Computed values

Within r²SCAN+rVV10, rearranged OH-terminated amorphous InGaZnO4 with 3.4 OH/nm² replaced by Br (1.16 nm² cell) (remark: a rebuilt layer, which a real surface needn't reach; one patch of a glass that a learned potential made) is found to have a mean Bader charge before the modification (surface In bonded to 1 Br of the added atoms) of 1.98 e, a mean Bader charge after the modification (surface In bonded to 1 Br of the added atoms) of 1.88 e, a mean length of the intact back bonds to O before the modification (surface In bonded to 1 Br of the added atoms) of 2.201 Å and a mean length of the intact back bonds to O after the modification (surface In bonded to 1 Br of the added atoms) of 2.137 Å.

Br atom transfer from adsorbed TiBr3 to the Si-terminated C54-TiSi2(111) surface, leaving TiBr2* was studied in rev-vdW-DF2 (remark: this method missed its lab check), where its activation barrier from the adsorbed reactant equals 0.14 eV.